| Compound | Symmetry | Case | Method | Remark | Result |
|---|---|---|---|---|---|
| pristine Ru(0001) | - | C atom (in C2H6NSi; bonded to 3 H and N; one of 2 alike) of reacted SiH3(NMe2) (split into C2H6NSi (on Ru) and 3 × H (on Ru)), coverage 0.99 per nm² | PBEsol ΔSCF on r2SCAN+rVV10 geometries | its lab check passed, but had no case like this; other products may be lower; the hole is probably overscreened in this small cell; a charge-transfer final state, so the main line may lie higher | BE(C 1s) relative to the Fermi edge with single-line experimental calibration 285.71 eV |
| amorphous SiO₂ bearing 4.1 fluorine atoms per square nanometer | - | Mo(CO)6 adsorbed, 1.45 nm² cell | transition-state theory on r2SCAN+rVV10 | not checked against measurements; one patch of a glass that a learned potential made; the slab has a lower form | activation energy for molecular desorption from the Arrhenius equation at 250 °C 0.54 eV; log₁₀ of the Arrhenius prefactor for desorption of the intact molecule, in s⁻¹, at 250 °C 17.2; lg(k_des/s⁻¹), molecular desorption, T = 150 °C 10.7; lg(k_des/s⁻¹), molecular desorption, T = 250 °C 11.9; lg(k_des/s⁻¹), molecular desorption, T = 350 °C 12.8 |
| zinc-blende carborundum | - | O-H pair (O_C–Hᵢ), in its lowest form at each charge | r²SCAN | the pair may not be bound; one charge would lose its carrier to a band; not checked against measurements | (3+/+) CTL above the VBM -0.03 eV; ∂(ε(+3/+1) − E_VBM)/∂P 7 meV/GPa; pressure coefficient of the (+3/+1) transition level relative to the conduction band, as depth below the CBM -10 meV/GPa |
| wurtzite aluminium nitride | P6₃mc, #186 | Li-vacancy pair (LiAl–VN), in its lowest form at each charge | r²SCAN | not checked against measurements | defect relaxation volume for q = 0 4.1 Å3; rate of change of formation energy with (001) in-plane biaxial tensile strain at charge 0 -104 meV/%; dE_f/dε for uniaxial stress ∥ [100] (ε > 0 in tension, q = 0, min. over orientations) -39 meV/%; maximum ∂E_form/∂ε over orientations, uniaxial tension along [100] with lateral relaxation, charge state 0 -34 meV/% |
| substitutional As at the Mo site 4.6 Å below the Mo/Si-terminated (110) surface of tetragonal MoSi₂ | - | - | RPBE on rescaled rev-vdW-DF2 geometries | the same calculation in rev-vdW-DF2 missed its lab check on pure metals | substitutional impurity formation energy (μ_As set by gaseous AsH₃ minus 3/2 H₂, μ_Mo by bulk solid Mo) 4.71 eV |
| amorphous InGaZnO₄ with a low mass density of 5.53 g cm⁻³ | - | O atom (bonded to 1 In and 2 Ga; 3.99 Å from the defect) at an O vacancy (charge +2; the missing O was bonded to 2 In and 1 Ga; nearest metals In at 2.2 Å, Ga at 2.3 Å, In at 2.4 Å, In at 3.3 Å and Ga at 3.6 Å) | HSE06 on r2SCAN geometries | such values missed their lab check; a learned potential made the glass | C_Q (e²qQ/h) of ¹⁷O 5.82 MHz |
| hydroxylated (0001) surface of wurtzite ZnO with 5.6 bridging OH groups per nm² | - | W atom (in F5W; bonded to 5 F, and to 2 O of the surface) of the adsorbed product of the step O-H* + WF6 → O-WF5* + HF, coverage 0.92 per nm² | r2SCAN ΔSCF on r2SCAN+rVV10 geometries | its lab check passed, but had no case like this; the slab has an unscreened polarization field; the slab's own field lowers the top's lines by roughly 0.2 eV against the substrate's; its calibration, in a metal, may not carry over; the product may have lower forms; less sure, as electrons probably drifted into a level that the hole pulls down; functionals disagree widely; less sure for a transition metal in a compound | W 4f7/2 XPS binding energy referred to the vacuum level of the surface before adsorption and calibrated to a single measured peak 39.30 eV |
| a-HfO₂ with an OH site density of 6.7 sites/nm² | - | reaction O-H* + Ru(EtCp)2 → O-Ru(EtCp)* + EtCpH (Ru(EtCp)2 = bis(ethylcyclopentadienyl)ruthenium) at a full inhibitor layer of butylphosphonic acid (bound by BuPO3H2 + OH* → PC4H10O3* + H2O; 3.3 per nm²), 1.19 nm² cell, gas at 10 Pa | transition-state theory on HSE06-D3(BJ)//r2SCAN+rVV10 | not checked against measurements; one patch of a glass that a learned potential made; with estimated vibrations | log10[k(250 °C)/s⁻¹] for the adsorbed precursor state reacting -25.3 |
| hexagonal vanadium disilicide | P6₂22, #180 | V randomly substituted for Si, 3.2 per 100 lattice sites, or 5% of the Si sites | GGA-PBEsol | - | density of states at the Fermi level 0.59 states/(eV atom) |
| amorphous ternary oxide containing indium and gallium in a mole ratio of 2 to 1 | - | In atom (bonded to 5 O; 3.92 Å from the defect) at an O vacancy holding one H (charge +1; as H on metal; the missing O was bonded to 2 In and 1 Ga; nearest metals In at 2.0 Å, In at 2.1 Å, Ga at 2.8 Å, In at 3.1 Å and Ga at 3.2 Å) | r²SCAN | not checked against measurements; a learned potential made the glass; includes a lasting rearrangement of the glass; without the cell's charged background, about 0.2 eV higher per unit of positive charge; with the core hole its sign may differ | In 1s binding energy shift in the initial-state approximation, relative to the In mean in the pristine film -0.18 eV; initial-state In 1s core-level binding energy shift relative to the same atom in the defect-free structure -0.11 eV |
| TS of the addition reaction MoO₂I₂(g) + NH₃(g) → Mo(NH₂O)(OH)I₂(g) | - | triplet path, step 1 of 2 | ωB97X-D3(BJ) | - | Nα − Nβ on the first reactant fragment 1.69 |
| trigonal tellurium | - | interstitial F (Fᵢ), with the pure elements as reservoirs | rev-vdW-DF2 with HSE06 band edges | an unsure finite-size correction; a lower state may be missing; not checked against measurements | formation energy for EF in the middle of the band gap -1.71 eV; preferred defect charge q with the electron chemical potential at mid-gap 1 e |
| diamond cubic Si | Fd-3m | interstitial O, charge 0, C2 symmetry, local vibrational mode: the highest of 2, an asymmetric Si-O-Si stretch | RPBE at r2SCAN's lattice | - | harmonic mode frequency ω (64-site supercell, Brillouin zone sampled at one point) 1074 cm-1 |
| anatase TiO2 with 2 P for Ti and 2 N for O in 8 formula units | - | lowest arrangement found, stress-free, space group P21, the ideal anatase cell's axes a ≤ b, single domain at 0 K and fixed strain | LDA | the same calculation in r2SCAN+rVV10 missed its lab check | dielectric constant along b between fields of ±1 MV/cm 26.0; P_ind along b (E = 1 MV/cm, stiffer sense) 2.21 μC/cm2; charged energy density for a b-axis field of 1 MV/cm with the dielectrically stiffer polarity 1.10 J/cm³; induced dipole moment per unit volume at 1 MV/cm along the dielectrically softer sense of b 2.22 μC/cm2; stored energy density ∫E dP from 0 to 1 MV/cm along b, on the softer side of the P–E curve 1.10 J/cm³ |
| Mo(NH₂)F₅(ads) on β-Mo₂N(001) (Mo/N-term.) | - | - | rev-vdW-DF2 | - | net atoms-in-molecules (AIM) charge of the adsorbate -1.46 e; Δφ on adsorption at 1.08 nm² per adsorbate 1.10 eV; highest harmonic wavenumber of the adsorbate 3388 cm-1 |
| Σ19 (331)[1-10] symmetric tilt grain boundary in bcc Nb | - | - | r2SCAN + Landauer transport | this method missed its lab check | RA product 0.627 fΩ m²; average electron reflection coefficient 53.9 %; specific Landauer conductance (per unit area) 0.8600 ×10¹⁵ S/m² |
| reaction Nb(N(CH3)2)* → Nb(CH3NCH2)* + H* on Si-terminated NbSi2(10-12) | - | - | RPBE//rev-vdW-DF2 | this method puts whole depositions too far uphill | reaction energy relative to isolated adsorbed species, without coadsorbate interactions 0.34 eV |
| three-coordinate N bonded to three Si atoms in place of a dangling-bond C near the boundary between SiO₂ and the ±(0001) faces of 4H-SiC | - | 0.9 Å into the 4H-SiC from interface 2, the C face, (000-1), of 4H-SiC against SiO2 | HSE | one site in one model; not checked against measurements | passivation reaction energy (negative if exothermic) exchanging atoms with N2 molecules and graphite (Fermi level at mid-gap of 4H-SiC) -3.18 eV |
| pair of neutral Cl and Zn atoms in vacuum | - | lowest electronic state found, relative to the separate atoms | scalar-relativistic Hartree-Fock | not checked against measurements | interaction energy at a separation of 1.1 Å 47.34 eV; interaction energy at a separation of 1.2 Å 30.80 eV; interaction energy at a separation of 1.3 Å 19.52 eV; interaction energy at a separation of 1.4 Å 11.84 eV; interaction energy at a separation of 1.5 Å 6.665 eV; interaction energy at a separation of 1.6 Å 3.235 eV |
| Al(CH3)F adsorbed on Al/Ni-terminated NiAl(110) | - | - | rev-vdW-DF2 | - | shortest Al–Ni bond length between adsorbate and surface 2.46 Å; nearest-neighbour distance from adsorbate Al to surface Al 2.75 Å; shortest F–Al bond length between adsorbate and surface 1.93 Å; d(Al–C) in the adsorbate 1.95 Å; d(C–H) in the adsorbate 1.10 Å; d(Al–F) in the adsorbate 1.82 Å |
| I_W defect 3.1 Å beneath the Si-terminated surface of tetragonal WSi₂(112) | - | - | RPBE on rescaled rev-vdW-DF2 geometries | the same calculation in rev-vdW-DF2 missed its lab check on pure metals; metastable, as a structure with a displaced host atom lies over 1 eV lower | E_sub (I from HI(g) − ½H₂(g), W to W(s)) 6.55 eV |
| SiHCl₃ on clean RuAl(110) | - | coverage 1.00 per nm², intact | r2SCAN+rVV10 | at best metastable, as a reacted form is lower in r2SCAN+rVV10 | shortest bond from adsorbate Cl to surface Ru 2.59 Å; largest change in Si-Cl bond length on adsorption 0.024 Å; largest change in Si-H bond length on adsorption 0.002 Å |
| Mo adatom on Rh(100) | - | - | GGA-PBEsol | the same calculation in r2SCAN+rVV10 missed its lab check on metal adatoms | E_ads (vs. isolated atom, negative = bound) -6.458 eV |
| gas-phase dissociation MoCpBr2 → MoBr2 + Cp | - | - | r2SCAN-D4//ωB97X-D3(BJ) | not checked against measurements | bond cleavage energy at 0 K 3.71 eV |
| thermal ALD of Mo on Mo(110) from MoHCp(CO)3, then O3 | - | doses: 10 Pa for 2 s then 100 Pa for 10 s, with 5 s purges | a mean-field microkinetic model on RPBE//rev-vdW-DF2 (worse than guessing on published processes) | this model missed its lab check; the model has no sink for the precursor's carbon, so any that stays limits growth; saturation is unsure, as dense layers rebuild the surface; no growth of Mo, with solid Mo4O11 favoured; that may be false, as this functional puts deposition too far uphill | net growth per cycle (GPC) of Mo at 100 °C 0.00 atoms/nm² |
| Be-Zr co-doped wurtzite AlN with 16.7% Be and 16.7% Zr on the cation sites | - | stress-free, one quasi-random Al32Be8Zr8N48 cell | HSE | the same calculation in r2SCAN+rVV10 missed its lab check | high-frequency dielectric constant perpendicular to the c axis 4.86; ε∞ parallel to c 5.03 |
| polar orthorhombic (Pca21) HfO2 with Lu on 3.12% of the cation sites and Nb on 3.12% of the cation sites | - | stress-free, one quasi-random Hf30LuNbO64 cell, uniform polarization reversal through the tetragonal structure | GGA-PBEsol | not checked against measurements | energy barrier for polarization reversal 72.8 meV per formula unit; energy difference between the reversed and initial states at fixed dopant positions -1.0 meV per formula unit; switched charge density along c divided by two (Ps) 54.4 μC/cm2 |
| MFM capacitor at V = 0 (film: Pca21 Hf₀.₅Zr₀.₅O₂ (001), both electrodes: TiN (111) with Ti termination) | - | 8 cation planes thick, ordered alloy, rock-salt TiN strained to fit the film, abrupt single-domain model, polarization counted from cubic fluorite, with 1/6 O added for each outermost cation at its top interface, at the bottom electrode | LDA on r2SCAN+rVV10 geometries | the same calculation in r2SCAN+rVV10 missed its lab check; sensitive to spin; includes any change in the interface's bonding | change in electron barrier height on polarisation reversal (pointing away from the electrode minus towards it) 0.25 eV |
| second transition state in the aqueous cleavage of the Si-O bond of Si(OSiH3)2(OH)-OSiH3 (a cluster model of SiO2) by HF with acetic acid | - | 3 further explicit waters, etchant at 1 mol/L, its parts already together, associative path; at this point: H transfer | B3LYP-D4/C-PCM | - | length of the Si–O bond to the leaving group 1.873 Å; absolute value of the imaginary frequency 350 cm-1 |
| the gas-phase dissociative electron attachment e⁻ + CrO2(NH2)2 → CrO(NH2)2⁻ + O | - | - | r2SCAN-D4//ωB97X-D3(BJ) | not checked against measurements; the double hybrid and the other functionals disagree; a structure keeps a stray imaginary mode | thermochemical threshold at 0 K 4.43 eV |
| bare W(110) | - | N atom (in C6H15NSi; bonded to 2 C and Si, and to W of the surface) of reacted SiH3(NiPr2) (split into C6H16NSi (on W) and H (on W)), coverage 0.88 per nm² | r2SCAN on r2SCAN+rVV10 geometries | other products may be lower | ground-state partial charge on N from Bader analysis -1.42 e; Bader charge of N with the core hole (hole charge included) -1.28 e; screening electrons gained by the adsorbate with the core hole (Bader count, which overstates charge transfer) 0.66 |
| adlayer of acac on Cu(111) | - | 1.41 nm² cell, acac: acetylacetonate | rev-vdW-DF2 | - | work function Φ at 5.0 nm⁻² 4.42 eV; average net Bader charge on each adsorbate at 5.0 nm^-2 -0.63 e |